Formula	Symmetry	Method	Permittivity at 633 nm (ε1)	Permittivity at 633 nm (ε2)
Zr4Ir2In5	P2/m	r²SCAN	1.4	23
BiMg<sub>2</sub>	#129	r2SCAN+rVV10	6.4	18